GaBAs₂ (R3m, #160) by vdW-DF3-opt2 => E_form 0.0 eV per atom
AlZn₃La₁₂ (P4/mmm, #123) by r2SCAN => E_form -0.1 eV per atom
AlCo₂Nb (P4/mmm, #123) by OFR2 => E_form -0.4 eV per atom
ZrGe₃O₈ (C2/m, #12) by MACE-MPA-0 (machine-learned potential) => E_form -2.1 eV per atom
AuGeSb (F-43m) by LDA => E_form 0.0 eV per atom
Ru₅Ti₃ (P4/mmm, #123) by LDA (remark: doubtful: it includes the strain energy of another functional's geometry) => E_form -0.4 eV per atom
Zn₂Ni₄Sc₃ (C2/m, #12) by PBEsol => E_form -0.4 eV per atom
Sc3BiTe5Se (P21/m) by r2SCAN => E_form -1.1 eV per atom
FeTi₂ (I4/mmm, #139) by optB88-vdW (remark: doubtful: it includes the strain energy of another functional's geometry) => E_form -0.3 eV per atom
CsHBr₂ (I4/mcm, #140) by PBEsol => E_form -1.2 eV per atom
IrRu₄V₅ (P4/mmm, #123) by r2SCAN => E_form -0.3 eV per atom
ReTiAs₂ (Pmc2₁, #26) by MS-B86bl (remark: doubtful: it includes the strain energy of another functional's geometry) => E_form -0.4 eV per atom